{"compound": "ruthenium", "space_group": "P6₃/mmc", "system": "suspended (112̄0)-oriented film, 1.76 nm in thickness,, thickness of 13 atomic planes", "method": "PBEsol on rescaled r²SCAN geometries", "remark": "functionals differ widely on its moments", "maximum atomic magnetic moment [Bohr magnetons]": 0.00}
{"compound": "α-quartz silica", "space_group": "P3₂21", "system": "B_Si-Ge_Si associate, charge 0, spin 1/2, about C1 symmetry, nucleus: Si with 4 O at 1.61 to 1.62 Å, 3.33 Å from the atom with the most spin", "method": "PBEsol on HSE06 geometries", "remark": "the isotropic part lacks core polarization", "²⁹Si isotropic hf coupling (A_xx + A_yy + A_zz)/3 [MHz]": 0.23, "axial component b of the ²⁹Si hyperfine tensor (A∥ = a + 2b) [MHz]": -0.34}